{"compound": "hexagonal ordered LaCuGe0.5Sn0.5", "space_group": "P-6m2", "method": "r²SCAN", "DOS within ~0.4 eV of EF [states/eV per atom]": 0.427}
{"compound": "tetragonal NpAs2", "space_group": "P4/nmm", "system": "neutral native As interstitial (As_i), 24-atom host supercell", "method": "r²SCAN", "DOS within ~0.4 eV of EF [states/eV per atom]": 0.669, "spin polarization near EF [%]": 49.66, "total spin moment ms of the cell [μB]": 27.2, "largest on-site spin moment [μB]": 3.418}
{"compound": "hexagonal TiN", "space_group": "P-62m", "method": "LDA", "DOS within ~0.4 eV of EF [states/eV per atom]": 0.687}
{"compound": "MnFe2Co3Ni6", "space_group": "P2/m", "system": "neutral Fe vacancy, 24-atom cell", "method": "GGA-PBEsol", "DOS within ~0.4 eV of EF [states/eV per atom]": 1.231, "spin polarization near EF [%]": -18.79, "total spin moment ms of the cell [μB]": 28.76, "largest on-site spin moment [μB]": 2.732}
{"compound": "hexagonal Mn3Cu4Ge2", "space_group": "P-62m", "system": "As atom occupying a Ge lattice site (As_Ge), 1/6 substitution", "method": "LDA", "DOS within ~0.4 eV of EF [states/eV per atom]": 0.667, "spin polarization near EF [%]": -33.91, "largest on-site spin moment [μB]": 2.942}
{"compound": "tetragonal ordered Ba0.5Ca0.5RhGe", "space_group": "P4mm", "method": "AM05", "DOS within ~0.4 eV of EF [states/eV per atom]": 0.532}
{"compound": "orthorhombic Ag5Al", "space_group": "Pmmn", "system": "Zn atom occupying an Al lattice site (Zn_Al), 1/4 substitution", "method": "HISS", "DOS within ~0.4 eV of EF [states/eV per atom]": 0.240}
{"compound": "ZrAuGe2", "space_group": "P4/mmm", "system": "Li substituting for Au, 1 in 8", "method": "HSE12s", "DOS within ~0.4 eV of EF [states/eV per atom]": 0.341}